- NiIrSi (Pnma, orthorhombic): DFT (r2SCAN) real permittivity ε′ at 633 nm -1.4, imaginary permittivity ε″ at 633 nm 25
- ZrCo2GaAl4 (I4/mmm, tetragonal): DFT (r2SCAN) Vzz at the Al nucleus 1.60 ×10²¹ V/m², electric field gradient asymmetry η at the aluminum nucleus 0.83, Al quadrupolar coupling constant CQ (absolute value) 5.68 MHz, highest NQR transition frequency for Al 1.55 MHz
- Na4Ag2BiP (Amm2): r2SCAN shifted to the HSE06 gap calculated absorption edge offset above Eg 0.37 eV, absorption threshold for vertical transitions at α = 10 μm⁻¹ 1.61 eV, α at 589 nm (direct transitions only) 25 per μm, maximum theoretical PV efficiency for a 0.5-micrometer-thick absorber (direct absorption only) 26.0 %
- Na14Mn2O9 (P-3, trigonal): r2SCAN+U energy separation between the spin-up and spin-down valence band maxima 1.21 eV, fully spin-polarised energy range at the bottom of the conduction band 0.25 eV
- Mg4Pt7Ga6 (Im-3m): DFT (r2SCAN) average Mg Bader charge 1.65 e, average Pt Bader charge -1.27 e, average Ga Bader charge 0.38 e
- Ti2Se2S (R-3m, rhombohedral): r2SCAN+rVV10 Vzz at the Ti nucleus -1.18 ×10²¹ V/m², electric field gradient asymmetry η at the titanium nucleus 0.00, Ti quadrupolar coupling constant CQ (absolute value) 7.04 MHz, highest NQR transition frequency for Ti 1.51 MHz, Vzz at the Se nucleus -3.05 ×10²¹ V/m², electric field gradient asymmetry η at the selenium nucleus 0.00
- C18H15Br2NO2 (Pc, monoclinic): r2SCAN+rVV10 closest H–N contact distance 1.02 Å, closest C–H contact distance 1.08 Å, closest C–O contact distance 1.24 Å, distance between nearest carbon atoms 1.36 Å, closest C–Br contact distance 1.90 Å
- Mg2Ga3Al3 (Pmmm): DFT (r2SCAN) hyperbolic bandwidth 0.00 eV, interband ε2 averaged over 800–2500 nm 56
- CrRhZnGa (F-43m, cubic): DFT (r2SCAN) real permittivity ε′ at 633 nm 4.4, imaginary permittivity ε″ at 633 nm 15
- ScNiIrAl (F-43m, cubic): DFT (r2SCAN) closest Ni–Al contact distance 2.65 Å, closest Sc–Ir contact distance 2.65 Å, closest Sc–Ni contact distance 2.65 Å
- La2ScCo9 (R-3m, rhombohedral): DFT (r2SCAN) V/N 15.0 Å³/atom
- C8H12FeN2O4S (Pmc21, orthorhombic): r2SCAN+rVV10 shear elastic modulus 11.0 GPa, Young modulus 30.0 GPa, ν 0.37, crystal density 1.90 g/cc, bulk modulus under hydrostatic loading 34.4 GPa, universal elastic anisotropy index 5.1
- WPd4Cu (Pmmm, orthorhombic): DFT (r2SCAN) average atomic basin volume of tungsten from Bader analysis 13.9 Å³, average atomic basin volume of palladium from Bader analysis 15.2 Å³, average atomic basin volume of copper from Bader analysis 11.8 Å³
- TiTaMnCo (P4mm): DFT (r2SCAN) 3d orbital population per Ti atom (occupied states) 2.9, EF-referenced center of mass of the occupied Ti 3d partial DOS -2.10 eV, 5d orbital population per Ta atom (occupied states) 4.1, EF-referenced center of mass of the occupied Ta 5d partial DOS -2.92 eV, 3d orbital population per Mn atom (occupied states) 6.0, EF-referenced center of mass of the occupied Mn 3d partial DOS -1.78 eV
- Fe3Pu(BO3)4 (C2, monoclinic): r2SCAN+U distance to the convex hull 34 meV/atom, crystal density 5.28 g/cc, heat of formation with spin-orbit effects included -2.438 eV/atom
- Pd4AuSe (C2/c, monoclinic): DFT (r2SCAN) real permittivity ε′ at 633 nm -6.9, imaginary permittivity ε″ at 633 nm 20
- Rb2In2Sb2O (C2/m): r2SCAN + spin-orbit coupling spin splitting of the valence band 0.00 meV, spin-splitting parameter α of the valence band 0.00 eV Å, energy separation of the spin-split conduction bands 0.00 meV, spin-splitting parameter α of the conduction band 0.00 eV Å
- SrMg2Zn4 (I4/mmm, tetragonal): DFT (r2SCAN) real permittivity ε′ at 633 nm -19, imaginary permittivity ε″ at 633 nm 30
- SrAgZnSi2 (I-4m2): DFT (r2SCAN) imaginary dielectric function ε2 (interband only) at 0.5 eV 7.4, imaginary dielectric function ε2 (interband only) at 0.75 eV 9.4, imaginary dielectric function ε2 (interband only) at 1 eV 7.8, imaginary dielectric function ε2 (interband only) at 1.25 eV 6.6, imaginary dielectric function ε2 (interband only) at 1.5 eV 16, imaginary dielectric function ε2 (interband only) at 2 eV 15
- Rb2Hg2UI6 (C2/m, monoclinic): r2SCAN+rVV10 calculated minimum vertical gap between the valence and conduction bands 0.88 eV, calculated E_gap with SO coupling 0.69 eV
- LaAlNpO6 (P-31c): r2SCAN+U distance to the convex hull 46 meV/atom, crystal density 6.64 g/cc
- CdZn4Te4Se (Imm2): hybrid DFT (HSE06) calculated electronic band gap 2.03 eV
- NaCa2Al2(PO4)2(OH)F4·2H2O (P21/m, monoclinic): DFT (r2SCAN) C46 0.0 GPa
- Ag5CrBr8 (Cmmm, orthorhombic): r2SCAN+U+rVV10 conduction-band effective mass 4.80 m_e